formula & symmetry & case & experimental value & method & calculated band gap [eV] \\
\hline
rutile HfO2 & P42/mnm & - & HfO2 (phase not stated): band gap = 5.8 eV (approximate) & SCAN & 4.24 \\
GeSiO4 (100) surface & Cmmm & slab thickness = 9.2 Å & - & HSE06@PBE & 4.23 \\
GeSnO4 (100) surface & Cmmm & slab thickness = 6.5 Å & - & HSE06@PBE & 2.51 \\
HfSnO4 & Cmmm & - & - & HSE06@PBE & 4.16 \\
rocksalt GeC & Fm-3m & - & - & GFN1-xTB (tight binding) & 0.00 \\
BaAgAs (11-20) surface & P63/mmc & slab thickness = 6.8 Å & - & WC & 0.00 \\
Hf2VS4Se2 & Cm & sheet, 2 layers & - & PBE+D3(BJ) & 0.00 \\
6R-TaSe2 & R3m & sheet, 1 layer & bulk TaSe2 (phase not stated): band gap = 0 eV (a metal, no gap) & PBE+D3(BJ) & 0.00 \\